Computed values

At the G0W0 from r2SCAN, with spin-orbit coupling where it matters, averaged at 300 K, over all directions level, Hf3 O8 Sn1 (P2, monoclinic) shows an avg. m_h* at the G0W0 level of 3.12 m₀.
According to G0W0 from r2SCAN, with spin-orbit coupling where it matters, averaged at 300 K, over all directions, Ge3 Mg2 O8 (P4_332, cubic) has an avg. m_h* at the G0W0 level of 17.34 m₀.
According to G0W0 from r2SCAN, with spin-orbit coupling where it matters, averaged at 300 K, over all directions, Ag2HgGeTe2Se2 (C2) has an avg. m_h* at the G0W0 level of 0.404 m₀.
At the G0W0 from r2SCAN, with spin-orbit coupling where it matters, averaged at 300 K, over all directions level, Al1 As1 O4 (I-4, tetragonal) shows an avg. m_h* at the G0W0 level of 14.98 m₀.
According to G0W0 from r2SCAN, with spin-orbit coupling where it matters, averaged at 300 K, over all directions, Ag2 O3 (Fdd2, orthorhombic) (start: r²SCAN, carriers: holes) has an avg. m_h* at the G0W0 level of 4.20 m₀.
At the G0W0 from r2SCAN, with spin-orbit coupling where it matters, averaged at 300 K, over all directions level, In1 S3 Sc1 (Cmc2_1, orthorhombic) (start: r²SCAN, carriers: holes) shows an avg. m_h* at the G0W0 level of 0.78 m₀.
According to G0W0 from r2SCAN, with spin-orbit coupling where it matters, averaged at 300 K, over all directions, Ge1 O8 Zr3 (I-42m, tetragonal) has an avg. m_h* at the G0W0 level of 2.67 m₀.
At the G0W0 from r2SCAN, with spin-orbit coupling where it matters, averaged at 300 K, over all directions level, Ag1 Ga1 Mg2 S4 (I-42m, tetragonal) shows an avg. m_h* at the G0W0 level of 2.528 m₀.
At the G0W0 from r2SCAN, with spin-orbit coupling where it matters, averaged at 300 K, over all directions level, Ca1 Mg2 N2 (P-3m1, trigonal) (start: r²SCAN, carriers: holes) shows an avg. m_h* at the G0W0 level of 1.14 m₀.
According to G0W0 from r2SCAN, with spin-orbit coupling where it matters, averaged at 300 K, over all directions, Ga2 Ge1 Se1 (P-4m2, tetragonal) (start: r²SCAN, carriers: holes) has an avg. m_h* at the G0W0 level of 0.317 m₀.
According to G0W0 from r2SCAN, with spin-orbit coupling where it matters, averaged at 300 K, over all directions, Ga2 P2 Sr1 (R-3m, rhombohedral) has an avg. m_h* at the G0W0 level of 0.173 m₀.
According to G0W0 from r2SCAN, with spin-orbit coupling where it matters, averaged at 300 K, over all directions, B3 BeTe has an avg. m_h* at the G0W0 level of 0.359 m₀.
According to G0W0 from r2SCAN, with spin-orbit coupling where it matters, averaged at 300 K, over all directions, Ag1 Al1 S1 Se1 (I2_12_12_1, orthorhombic) (start: r²SCAN, carriers: holes) has an avg. m_h* at the G0W0 level of 1.30 m₀.
At the G0W0 from r2SCAN, with spin-orbit coupling where it matters, averaged at 300 K, over all directions level, HfSiO4 (I41/amd) shows an avg. m_h* at the G0W0 level of 2.40 m₀.
At the G0W0 from r2SCAN, with spin-orbit coupling where it matters, averaged at 300 K, over all directions level, Be2 Se1 Te1 (I-42d, tetragonal) shows an avg. m_h* at the G0W0 level of 0.545 m₀.
At the G0W0 from r2SCAN, with spin-orbit coupling where it matters, averaged at 300 K, over all directions level, B2 In1 O6 Sc1 (R-3, rhombohedral) shows an avg. m_h* at the G0W0 level of 1.66 m₀.
According to G0W0 from r2SCAN, with spin-orbit coupling where it matters, averaged at 300 K, over all directions, Bi1 Rh1 Te1 (P2_13, cubic) has an avg. m_h* at the G0W0 level of 0.414 m₀.
According to G0W0 from HSE06, with spin-orbit coupling where it matters, averaged at 300 K, over all directions, In3 P1 Te3 (Pmn2_1, orthorhombic) (start: HSE06, carriers: holes) has an avg. m_h* at the G0W0 level of 0.46 m₀.
At the G0W0 from r2SCAN, with spin-orbit coupling where it matters, averaged at 300 K, over all directions level, LiSrSb (Pnma) shows an avg. m_h* at the G0W0 level of 0.335 m₀.
According to G0W0 from r2SCAN, with spin-orbit coupling where it matters, averaged at 300 K, over all directions, Ba3 Hf2 O7 (I4/mmm, tetragonal) has an avg. m_h* at the G0W0 level of 2.87 m₀.
According to G0W0 from r2SCAN, with spin-orbit coupling where it matters, averaged at 300 K, over all directions, Al1 In3 Sb4 (P-43m, cubic) has an avg. m_h* at the G0W0 level of 0.362 m₀.
At the G0W0 from r2SCAN, with spin-orbit coupling where it matters, averaged at 300 K, over all directions level, Ca1 N2 Zn2 (P-3m1, trigonal) shows an avg. m_h* at the G0W0 level of 0.814 m₀.
At the G0W0 from r2SCAN, with spin-orbit coupling where it matters, averaged at 300 K, over all directions level, O9 Ta3 Y1 (P2_1/m, monoclinic) shows an avg. m_h* at the G0W0 level of 2.80 m₀.
According to G0W0 from r2SCAN, with spin-orbit coupling where it matters, averaged at 300 K, over all directions, Ag2 Ga2 S3 Se1 (C2, monoclinic) has an avg. m_h* at the G0W0 level of 0.787 m₀.